CrPd9Bi2 (space group P4/mmm) / DFT-r2SCAN / nearest neighbours (Cr–Pd) 2.76 Å / nearest neighbours (Pd–Pd) 2.76 Å / nearest neighbours (Pd–Bi) 2.85 Å
TaCoNi₂ (space group I4/mmm) / DFT-r2SCAN / nearest neighbours (Ni–Ni) 2.54 Å / nearest neighbours (Ta–Co) 2.54 Å
SrLa2B18 (space group P4/mmm) / DFT-r2SCAN / nearest neighbours (B–B) 1.67 Å / nearest neighbours (La–B) 3.04 Å / nearest neighbours (Sr–B) 3.06 Å
HfMnRuAl (space group F4̄3m) / DFT-r2SCAN / nearest neighbours (Hf–Mn) 2.73 Å / nearest neighbours (Hf–Ru) 2.73 Å / nearest neighbours (Mn–Al) 2.73 Å
tulameenite (FePt₂Cu) / DFT-r2SCAN / nearest neighbours (Fe–Pt) 2.65 Å / nearest neighbours (Pt–Cu) 2.65 Å
Sc₃Ni₂Ag₃ (space group P6̄2m) / DFT-r2SCAN / nearest neighbours (Sc–Ni) 2.65 Å / nearest neighbours (Ni–Ag) 2.78 Å
VAu₆Zn (space group P4/mmm) / DFT-r2SCAN / nearest neighbours (Au–Au) 2.87 Å / nearest neighbours (Au–Zn) 2.87 Å / nearest neighbours (V–Au) 2.88 Å
Ca2Zn2Sn3 (space group Cmcm) / DFT-r2SCAN / nearest neighbours (Zn–Zn) 2.66 Å / nearest neighbours (Zn–Sn) 2.70 Å / nearest neighbours (Ca–Sn) 3.27 Å / nearest neighbours (Ca–Zn) 3.28 Å
HfPtCu (space group I4mm) / DFT-r2SCAN / nearest neighbours (Hf–Cu) 2.73 Å / nearest neighbours (Pt–Cu) 2.76 Å
Ba₈Au₂P (space group C2/m) / DFT-r2SCAN / nearest neighbours (Ba–P) 3.11 Å / nearest neighbours (Ba–Au) 3.24 Å
Mg₂Mn₁₂As₇ (space group Pm) / DFT-r2SCAN / nearest neighbours (Mn–As) 2.44 Å / nearest neighbours (Mg–As) 2.91 Å
Ta₂VC₃ (space group C2/m) / DFT-r2SCAN / nearest neighbours (V–C) 2.17 Å / nearest neighbours (Ta–C) 2.18 Å
C₁₄H₁₅BrINO₂ (space group P1̄) / r2SCAN+rVV10 / nearest neighbours (C–I) 2.10 Å
C₁₄H₈I₂N₄ (space group P2₁/c) / r2SCAN+rVV10 / nearest neighbours (C–H) 1.08 Å / nearest neighbours (C–N) 1.16 Å / nearest neighbours (C–C) 1.22 Å / nearest neighbours (C–I) 2.02 Å
KNi2S3 (space group R-3m) / DFT-r2SCAN / nearest neighbours (Ni–S) 2.19 Å / nearest neighbours (K–S) 3.26 Å
TlCuTcF6 (space group P312) / DFT-r2SCAN / nearest neighbours (Tc–F) 1.96 Å / nearest neighbours (Cu–F) 2.20 Å / nearest neighbours (Tl–F) 2.78 Å
Li2AgGeF8 (space group Cmmm) / DFT-r2SCAN / nearest neighbours (Ge–F) 1.79 Å / nearest neighbours (Li–F) 2.01 Å / nearest neighbours (Ag–F) 2.02 Å
Y₂Ni₂Si₂C (space group C2/m) / DFT-r2SCAN / nearest neighbours (Ni–C) 1.81 Å / nearest neighbours (Ni–Si) 2.29 Å / nearest neighbours (Y–C) 2.55 Å
Y3Co11B4 (space group P6/mmm) / DFT-r2SCAN / nearest neighbours (Co–B) 2.04 Å / nearest neighbours (Co–Co) 2.42 Å / nearest neighbours (Y–Co) 2.88 Å
MoCr₂Ir₅ (space group Fmm2) / DFT-r2SCAN / nearest neighbours (Cr–Ir) 2.63 Å / nearest neighbours (Mo–Ir) 2.65 Å / nearest neighbours (Ir–Ir) 2.67 Å
Mo₄Cr₃ (space group I4/mmm) / DFT-r2SCAN / nearest neighbours (Cr–Cr) 2.64 Å / nearest neighbours (Mo–Cr) 2.65 Å
RbNa(BH4)2 (space group P3m1) / DFT-r2SCAN / nearest neighbours (B–H) 1.22 Å / nearest neighbours (Na–H) 2.43 Å / nearest neighbours (Rb–H) 2.78 Å
Cu₃NiCr₈Se₁₆ (space group R3m) / DFT-r2SCAN / nearest neighbours (Ni–Se) 2.34 Å / nearest neighbours (Cu–Se) 2.37 Å / nearest neighbours (Cr–Se) 2.51 Å
YCuSe₂ (space group P4̄2₁m) / DFT-r2SCAN / nearest neighbours (Cu–Se) 2.57 Å / nearest neighbours (Y–Se) 2.77 Å